Q: What does harmonic transition-state theory on rev-vdW-DF2 give for the reaction CC(O)CO* → CCO* + CO* on Mo(111) (remark: this method missed its lab check on barriers)?
A: The log10 of the rate constant of the forward reaction in s⁻¹ at 200 °C is 7.4, the log10 of the rate constant of the forward reaction in s⁻¹ at 300 °C is 8.5, the log10 of the rate constant of the forward reaction in s⁻¹ at 400 °C is 9.2 and the base-10 logarithm of the per-site reverse rate constant in s⁻¹ at 300 °C and unit coverages is 0.9.

Q: What does harmonic transition-state theory on optB88-vdW//rev-vdW-DF2 give for the reaction CH3CH(CH3)NCH(O)CHNCH(CH3)CH3* → iPr-dad* + O* on Ni(111) (iPr-dad: 1,4-diisopropyl-1,4-diazabutadiene) (remark: the same calculation in rev-vdW-DF2 missed its lab check on barriers)?
A: The log10 of the rate constant of the forward reaction in s⁻¹ at 200 °C is 7.8, the log10 of the rate constant of the forward reaction in s⁻¹ at 300 °C is 8.7, the log10 of the rate constant of the forward reaction in s⁻¹ at 400 °C is 9.4 and the base-10 logarithm of the per-site reverse rate constant in s⁻¹ at 300 °C and unit coverages is 0.2.

Q: What does harmonic transition-state theory on r²SCAN+rVV10//rev-vdW-DF2 give for the reaction Ru(cymene)(chd)* → Ru(cyclo[C(C(CH3)2)CHCHC(CH3)CHCH])(chd)* + H* on Ru(0001) precovered with 3.8 NH per nm² (1.59 nm² cell, chd: 1,3-cyclohexadiene, cymene: p-cymene) (remark: the same calculation in rev-vdW-DF2 missed its lab check on clean surfaces' barriers; the barrier may be too high, as the path starts above the reactants' lowest state; may be too fast, as any rise to the separated fragments isn't counted)?
A: The log10 of the rate constant of the forward reaction in s⁻¹ at 200 °C is 11.2, the log10 of the rate constant of the forward reaction in s⁻¹ at 300 °C is 11.6 and the log10 of the rate constant of the forward reaction in s⁻¹ at 400 °C is 11.8.

Q: What does harmonic transition-state theory on r²SCAN+rVV10//rev-vdW-DF2 give for scission of surface-bound CHCHCHCHC into surface-bound CHCHCHC and CH on the Al/Ni termination of NiAl(110) (remark: the same calculation in rev-vdW-DF2 missed its lab check on barriers)?
A: The log10 of the rate constant of the forward reaction in s⁻¹ at 200 °C is -3.0, the log10 of the rate constant of the forward reaction in s⁻¹ at 300 °C is -0.3, the log10 of the rate constant of the forward reaction in s⁻¹ at 400 °C is 1.7 and the base-10 logarithm of the per-site reverse rate constant in s⁻¹ at 300 °C and unit coverages is 3.4.

Task: estimate the harmonic transition-state theory on RPBE//rev-vdW-DF2 result for cyclo[CH(SiCl₃)CHCHCHCH]* → Cp(ads) + SiCl₃* on the Co/Si-terminated (110) surface of CoSi₂.
Answer: log10 of the rate constant of the forward reaction in s⁻¹ at 200 °C -4.1, log10 of the rate constant of the forward reaction in s⁻¹ at 300 °C -0.8, log10 of the rate constant of the forward reaction in s⁻¹ at 400 °C 1.5, base-10 logarithm of the per-site reverse rate constant in s⁻¹ at 300 °C and unit coverages -3.8 and log10 of the fraction of gas-phase collisions with the surface that lead to reaction at 300 °C -21.0

Q: What does harmonic transition-state theory on rev-vdW-DF2 give for H atom transfer from adsorbed CH₃CHCH₂ to the Si-terminated (112) surface of tetragonal WSi₂, leaving CH₃CHCH* (remark: this method missed its lab check on barriers)?
A: The log10 of the rate constant of the forward reaction in s⁻¹ at 200 °C is 2.6, the log10 of the rate constant of the forward reaction in s⁻¹ at 300 °C is 4.4, the log10 of the rate constant of the forward reaction in s⁻¹ at 400 °C is 5.7, the base-10 logarithm of the per-site reverse rate constant in s⁻¹ at 300 °C and unit coverages is 2.4 and the log10 of the fraction of gas-phase collisions with the surface that lead to reaction at 300 °C is -2.4.

Q: What does harmonic transition-state theory on rev-vdW-DF2 give for the elementary step N₂O* + * → N₂* + O* on Ir(111) (remark: this method missed its lab check on barriers)?
A: The log10 of the rate constant of the forward reaction in s⁻¹ at 200 °C is 12.9, the log10 of the rate constant of the forward reaction in s⁻¹ at 300 °C is 12.9, the log10 of the rate constant of the forward reaction in s⁻¹ at 400 °C is 12.9, the base-10 logarithm of the per-site reverse rate constant in s⁻¹ at 300 °C and unit coverages is -7.7 and the log10 of the fraction of gas-phase collisions with the surface that lead to reaction at 300 °C is 0.0.

Task: estimate the harmonic transition-state theory on rev-vdW-DF2 result for the reaction MoOCl4* + SiCl3* → MoOCl3* + SiCl4* on Si-terminated hexagonal MoSi2(10-11) (remark: this method missed its lab check on barriers; further bonds break past the saddle).
Answer: log₁₀(k1/s⁻¹), forward step, per site with θ = 1 for each adsorbed reactant, T = 200 °C 4.2, log₁₀(k1/s⁻¹), forward step, per site with θ = 1 for each adsorbed reactant, T = 300 °C 5.8, log₁₀(k1/s⁻¹), forward step, per site with θ = 1 for each adsorbed reactant, T = 400 °C 6.9 and base-10 logarithm of the per-site reverse rate constant in s⁻¹ at 300 °C and unit coverages 4.6

Task: estimate the harmonic transition-state theory on r²SCAN+rVV10//rev-vdW-DF2 result for the reaction TiCl4* + SiH3* → TiCl3* + SiH3Cl* on Si-terminated C54-TiSi2(111) (remark: the same calculation in rev-vdW-DF2 missed its lab check on barriers; further bonds break past the saddle).
Answer: log₁₀(k1/s⁻¹), forward step, per site with θ = 1 for each adsorbed reactant, T = 200 °C 8.0, log₁₀(k1/s⁻¹), forward step, per site with θ = 1 for each adsorbed reactant, T = 300 °C 8.7 and log₁₀(k1/s⁻¹), forward step, per site with θ = 1 for each adsorbed reactant, T = 400 °C 9.1

Task: estimate the harmonic transition-state theory on optB88-vdW//rev-vdW-DF2 result for the reaction SiClI3* → SiI3* + Cl* on Ni-terminated δ-Ni2Si(100) (axes b < a < c) (remark: the same calculation in rev-vdW-DF2 missed its lab check on barriers; DFT didn't follow the whole path).
Answer: log10 of the rate constant of the forward reaction in s⁻¹ at 200 °C 10.9, log10 of the rate constant of the forward reaction in s⁻¹ at 300 °C 11.2, log10 of the rate constant of the forward reaction in s⁻¹ at 400 °C 11.3, base-10 logarithm of the per-site reverse rate constant in s⁻¹ at 300 °C and unit coverages -0.5 and log10 of the fraction of gas-phase collisions with the surface that lead to reaction at 300 °C 0.0

Q: What does harmonic transition-state theory on RPBE//rev-vdW-DF2 give for the reaction CHF3* → CF3* + H* on Rh(111) (remark: the reactant is unbound in this method, so this means little)?
A: The log10 of the rate constant of the forward reaction in s⁻¹ at 200 °C is 0.2, the log10 of the rate constant of the forward reaction in s⁻¹ at 300 °C is 2.3 and the log10 of the rate constant of the forward reaction in s⁻¹ at 400 °C is 3.8.

Q: What does harmonic transition-state theory on optB88-vdW//rev-vdW-DF2 give for CH₂NH* → CH₂N* + H* on the Al-terminated Al₃Ta(110) surface (remark: the same calculation in rev-vdW-DF2 missed its lab check on barriers)?
A: The log10 of the rate constant of the forward reaction in s⁻¹ at 200 °C is 1.3, the log10 of the rate constant of the forward reaction in s⁻¹ at 300 °C is 3.5, the log10 of the rate constant of the forward reaction in s⁻¹ at 400 °C is 5.0, the base-10 logarithm of the per-site reverse rate constant in s⁻¹ at 300 °C and unit coverages is 3.2 and the log10 of the fraction of gas-phase collisions with the surface that lead to reaction at 300 °C is -1.1.

Task: estimate the harmonic transition-state theory on RPBE//rev-vdW-DF2 result for *CH₃CCH₂ → *CH₂CCH₂ + *H on the Al/Rh-terminated RhAl(110) facet.
Answer: log10 of the rate constant of the forward reaction in s⁻¹ at 200 °C 7.4, log10 of the rate constant of the forward reaction in s⁻¹ at 300 °C 8.3, log10 of the rate constant of the forward reaction in s⁻¹ at 400 °C 9.0 and base-10 logarithm of the per-site reverse rate constant in s⁻¹ at 300 °C and unit coverages 8.3

Q: What does harmonic transition-state theory on rev-vdW-DF2 give for CHCHO(a) → HCO(a) + CH(a) on the cobalt (0001) surface (remark: this method missed its lab check on barriers)?
A: The log10 of the rate constant of the forward reaction in s⁻¹ at 200 °C is 6.1, the log10 of the rate constant of the forward reaction in s⁻¹ at 300 °C is 7.3, the log10 of the rate constant of the forward reaction in s⁻¹ at 400 °C is 8.2 and the base-10 logarithm of the per-site reverse rate constant in s⁻¹ at 300 °C and unit coverages is 8.7.

Task: estimate the harmonic transition-state theory on rev-vdW-DF2 result for the decomposition of *Al(CH₃)₃ to *Al(CH₃)₂ and *CH₃ over Al-terminated θ-CuAl₂(001) already covered by 8.2 Cl adatoms per nm² (1.46 nm² cell) (remark: this method missed its lab check on clean surfaces' barriers; the surface itself rearranges; the layer rearranges into a higher form than its reference, and a lower one may exist; may be too fast, as any rise to the separated fragments isn't counted).
Answer: log10 of the rate constant of the forward reaction in s⁻¹ at 200 °C 6.5, log10 of the rate constant of the forward reaction in s⁻¹ at 300 °C 7.7 and log10 of the rate constant of the forward reaction in s⁻¹ at 400 °C 8.6

Task: estimate the harmonic transition-state theory on rev-vdW-DF2 result for the reaction Co(Cp)* → Co* + (Cp)* on Al/Co-terminated CoAl(110) (remark: this method missed its lab check on barriers; a much lower path may exist; DFT didn't follow the whole path).
Answer: log10 of the rate constant of the forward reaction in s⁻¹ at 200 °C -1.1, log10 of the rate constant of the forward reaction in s⁻¹ at 300 °C 1.3 and log10 of the rate constant of the forward reaction in s⁻¹ at 400 °C 2.9

Task: estimate the harmonic transition-state theory on RPBE//rev-vdW-DF2 result for Ta(CH₃)₃Cl* → Ta(CH₃)₃* + Cl* on the Si-terminated TaSi₂(10-12) surface.
Answer: log10 of the rate constant of the forward reaction in s⁻¹ at 200 °C 4.4, log10 of the rate constant of the forward reaction in s⁻¹ at 300 °C 5.7 and log10 of the rate constant of the forward reaction in s⁻¹ at 400 °C 6.5

Task: estimate the harmonic transition-state theory on optB88-vdW//rev-vdW-DF2 result for the AlH(CH₃)Cl* → AlHCl* + CH₃* step on the Al-terminated (110) facet of γ-TiAl (remark: the same calculation in rev-vdW-DF2 missed its lab check on barriers).
Answer: log10 of the rate constant of the forward reaction in s⁻¹ at 200 °C 7.4, log10 of the rate constant of the forward reaction in s⁻¹ at 300 °C 8.3, log10 of the rate constant of the forward reaction in s⁻¹ at 400 °C 9.0, base-10 logarithm of the per-site reverse rate constant in s⁻¹ at 300 °C and unit coverages 11.0 and log10 of the fraction of gas-phase collisions with the surface that lead to reaction at 300 °C 0.0

Q: What does harmonic transition-state theory on optB88-vdW//rev-vdW-DF2 give for the Co(CH₂CHCH₂)(CO)₃* + H* → Co(CO)₃* + CH₃CHCH₂* step on the (100) surface of CoSi with mixed Co/Si termination (remark: the same calculation in rev-vdW-DF2 missed its lab check on barriers; the saddle is only one stage's, and another may be higher; DFT didn't follow the whole path)?
A: The log₁₀(k1/s⁻¹), forward step, per site with θ = 1 for each adsorbed reactant, T = 200 °C is 5.7, the log₁₀(k1/s⁻¹), forward step, per site with θ = 1 for each adsorbed reactant, T = 300 °C is 7.2, the log₁₀(k1/s⁻¹), forward step, per site with θ = 1 for each adsorbed reactant, T = 400 °C is 8.2 and the base-10 logarithm of the per-site reverse rate constant in s⁻¹ at 300 °C and unit coverages is -9.3.

Task: estimate the harmonic transition-state theory on rev-vdW-DF2 result for I loss from TaNI₂* to give TaNI* and I* on the N-terminated (10-11) facet of epsilon-TaN (remark: this method missed its lab check on barriers; an earlier saddle may be higher).
Answer: log10 of the rate constant of the forward reaction in s⁻¹ at 200 °C 11.8, log10 of the rate constant of the forward reaction in s⁻¹ at 300 °C 11.8, log10 of the rate constant of the forward reaction in s⁻¹ at 400 °C 11.8 and base-10 logarithm of the per-site reverse rate constant in s⁻¹ at 300 °C and unit coverages 10.7

Task: estimate the harmonic transition-state theory on RPBE//rev-vdW-DF2 result for the reaction Mo((CH3)3CN)(N(CH3)2)2* → Mo(N(CH3)2)2* + (CH3)3CN* on Si-terminated Mo3Si(110).
Answer: log10 of the rate constant of the forward reaction in s⁻¹ at 200 °C -1.1, log10 of the rate constant of the forward reaction in s⁻¹ at 300 °C 1.3, log10 of the rate constant of the forward reaction in s⁻¹ at 400 °C 3.0 and base-10 logarithm of the per-site reverse rate constant in s⁻¹ at 300 °C and unit coverages -2.9

Q: What does harmonic transition-state theory on r²SCAN+rVV10//rev-vdW-DF2 give for release of N,N'-dimethylacetamidinate from adsorbed Al(Me-amd)I2 as Me-amd*, leaving AlI₂*, on Al/Ir-terminated IrAl(110) (Me-amd: N,N'-dimethylacetamidinate) (remark: the same calculation in rev-vdW-DF2 missed its lab check on barriers; an adsorbate has partly split)?
A: The log10 of the rate constant of the forward reaction in s⁻¹ at 200 °C is 9.3, the log10 of the rate constant of the forward reaction in s⁻¹ at 300 °C is 10.0 and the log10 of the rate constant of the forward reaction in s⁻¹ at 400 °C is 10.4.

Task: estimate the harmonic transition-state theory on optB88-vdW//rev-vdW-DF2 result for *MoO₂(NH₂)Cl → *MoO₂Cl + *NH₂ on β-Mo₂N(001) (Mo/N-terminated) (remark: the same calculation in rev-vdW-DF2 missed its lab check on barriers).
Answer: log10 of the rate constant of the forward reaction in s⁻¹ at 200 °C 3.9, log10 of the rate constant of the forward reaction in s⁻¹ at 300 °C 5.5, log10 of the rate constant of the forward reaction in s⁻¹ at 400 °C 6.7 and base-10 logarithm of the per-site reverse rate constant in s⁻¹ at 300 °C and unit coverages 11.8

Q: What does harmonic transition-state theory on RPBE//rev-vdW-DF2 give for *PH₂ → *PH + *H on the Ni/Si-terminated NiSi(111) facet (remark: the surface itself rearranges)?
A: The log10 of the rate constant of the forward reaction in s⁻¹ at 200 °C is 8.8, the log10 of the rate constant of the forward reaction in s⁻¹ at 300 °C is 9.4, the log10 of the rate constant of the forward reaction in s⁻¹ at 400 °C is 9.9 and the base-10 logarithm of the per-site reverse rate constant in s⁻¹ at 300 °C and unit coverages is 5.5.

Task: estimate the harmonic transition-state theory on optB88-vdW//rev-vdW-DF2 result for the reaction SiH2I* → SiH2* + I* on Ru/Si-terminated CsCl-type RuSi(110) (remark: the same calculation in rev-vdW-DF2 missed its lab check on barriers; no saddle was found on the path).
Answer: log10 of the rate constant of the forward reaction in s⁻¹ at 200 °C 11.5, log10 of the rate constant of the forward reaction in s⁻¹ at 300 °C 11.8, log10 of the rate constant of the forward reaction in s⁻¹ at 400 °C 12.1 and base-10 logarithm of the per-site reverse rate constant in s⁻¹ at 300 °C and unit coverages 11.2

Q: What does harmonic transition-state theory on r²SCAN+rVV10//rev-vdW-DF2 give for the reaction CH2C* → CH2* + C* on Si-terminated MnP-type RhSi(011) (axes b < a < c) (remark: the same calculation in rev-vdW-DF2 missed its lab check on barriers)?
A: The log10 of the rate constant of the forward reaction in s⁻¹ at 200 °C is -10.3, the log10 of the rate constant of the forward reaction in s⁻¹ at 300 °C is -6.2, the log10 of the rate constant of the forward reaction in s⁻¹ at 400 °C is -3.3 and the base-10 logarithm of the per-site reverse rate constant in s⁻¹ at 300 °C and unit coverages is 2.4.

Task: estimate the harmonic transition-state theory on RPBE//rev-vdW-DF2 result for HfI₃* dissociation to HfI₂* + I* over Si-terminated HfSi(210) (lattice constants b < c < a).
Answer: log10 of the rate constant of the forward reaction in s⁻¹ at 200 °C 7.5, log10 of the rate constant of the forward reaction in s⁻¹ at 300 °C 8.4, log10 of the rate constant of the forward reaction in s⁻¹ at 400 °C 9.0 and base-10 logarithm of the per-site reverse rate constant in s⁻¹ at 300 °C and unit coverages 11.6

Q: What does harmonic transition-state theory on r²SCAN+rVV10//rev-vdW-DF2 give for the reaction Si2H6* → SiH3SiH2* + H* on Si-terminated ZrSi2(021) (axes c < a < b) (remark: the same calculation in rev-vdW-DF2 missed its lab check on barriers; a pose with a barely broken bond is lower)?
A: The log10 of the rate constant of the forward reaction in s⁻¹ at 200 °C is 12.0, the log10 of the rate constant of the forward reaction in s⁻¹ at 300 °C is 12.0 and the log10 of the rate constant of the forward reaction in s⁻¹ at 400 °C is 12.1.

Q: What does harmonic transition-state theory on RPBE//rev-vdW-DF2 give for the reaction CHNH2* → CHNH* + H* on Si-terminated NbSi2(10-12) (remark: the surface itself rearranges)?
A: The log10 of the rate constant of the forward reaction in s⁻¹ at 200 °C is 4.3, the log10 of the rate constant of the forward reaction in s⁻¹ at 300 °C is 5.9, the log10 of the rate constant of the forward reaction in s⁻¹ at 400 °C is 7.0 and the base-10 logarithm of the per-site reverse rate constant in s⁻¹ at 300 °C and unit coverages is 2.0.